Simulation summary

With DFT-r2SCAN, we obtain for the (101) facet of Ba$_{9}$In$_{4}$ intermetallic (space group I4/m) (10.8 Å film) a computed bandgap energy of 0.00 eV.

With DFT-HSE06, we obtain for the (110) facet of TaW$_{5}$Mo$_{4}$ intermetallic (space group P4/mmm) (4.5 Å film) a work function of 4.66 eV.

With DFT (LDA), we obtain for sodium incorporated on the tin sublattice (Na$_\text{Sn}$) in rock-salt SnTe (space group Fm$\bar{3}$m) (1 in 16) a computed HOMO-LUMO gap of 0.000 eV.

Calculations on a neutral Ir vacancy in IrCo2Ni (space group I-4m2) (32-atom cell, from the pure elements) with MS-B86bl (remark: doubtful: it includes the strain energy of another functional's geometry) yield an E$_{form}$ of 2.08 eV.

Calculations on Ac$_{3}$La intermetallic (space group Pm$\bar{3}$m) with DFT-r2SCAN yield a volume per atom of 43.7 A^3/atom.

Calculations on the cesium indium fluoride CsInF$_{3}$ (space group R$\bar{3}$) with DFT-HSE06 yield a computed bandgap energy of 4.30 eV.

With DFT-r2SCAN, we obtain for Tl$_{2}$VCl$_{3}$F$_{3}$ (space group Fmm2) an average Cl nearest-neighbor distance of 2.365 Å.

Calculations on the (11$\bar{2}$0) facet of MnFe$_{2}$Co intermetallic (space group P$\bar{6}$m2) (4.9 Å film) with DFT-PBEsol yield a computed bandgap energy of 0.00 eV.

Calculations on the (11$\bar{2}$0) facet of sodium lithium lanthanum phosphide NaLi$_{2}$LaP$_{2}$ (space group P$\bar{3}$m1) (8.6 Å film) with HSE12 yield a computed direct band gap of 1.979 eV.

With DFT-PBEsol, we obtain for a neutral Pb vacancy (site 2 of 4) in Pb4Cd2Se3Te3 (space group Cm) (36-atom cell, from the pure elements) an E$_{form}$ of 1.49 eV.

Calculations on a neutral native lithium interstitial (Li$_\text{i}$) in lithium iridium lead oxide LiIrPb$_{2}$O$_{6}$ (space group R3) (30-atom cell, from the pure elements) with DFT (LDA) (remark: doubtful: it includes the strain energy of another functional's geometry) yield an E$_{form}$ of -2.32 eV.

With rev-vdW-DF2, we obtain for a sheet of HfSeTe (space group P-3m1) (2 layers) a density of electronic states g(E) within roughly 0.2 eV on either side of the Fermi level of 0.224 states/eV per atom.